Al2 Nb2 Ti3 [R-3m]
functional: LDA
DOS within ~0.2 eV of E_F: 1.219 states/eV per atom

Mg3 Rh2 Zn4 [C2/m], (100) face, 8.3 Å slab
functional: r²SCAN
DOS within ~0.2 eV of E_F: 0.317 states/eV per atom

Bi1 Mg8 [I4/mmm]
functional: MS-PBEl
DOS within ~0.2 eV of E_F: 0.399 states/eV per atom

ordered Hf0.5Zr1.5S3 [C2/m], (010) face, 16.0 Å slab
functional: r²SCAN
DOS within ~0.2 eV of E_F: 0.388 states/eV per atom

Cs2 F6 Tc1 [P-3m1]
functional: r²SCAN
remark: doubtful: the average over energy may be far from the value at the Fermi level itself, and can even change the other way
DOS within ~0.2 eV of E_F: 1.830 states/eV per atom

Fe3 La1 Ta2 [P4/mmm], (110) face, 4.3 Å slab
functional: HISS
DOS within ~0.2 eV of E_F: 0.337 states/eV per atom
degree of spin polarisation around E_F: -16.69 %
largest single-site spin moment (m_max): 2.807 μB

As1 Sn1 [P63/mmc], (10-10) face, 13.7 Å slab
functional: PBEsol+D3(BJ)
DOS within ~0.2 eV of E_F: 0.343 states/eV per atom

Ag4 Al1 Sc5 [P4/mmm], (110) face, 7.2 Å slab
functional: r2SCAN+D3(BJ)
DOS within ~0.2 eV of E_F: 0.999 states/eV per atom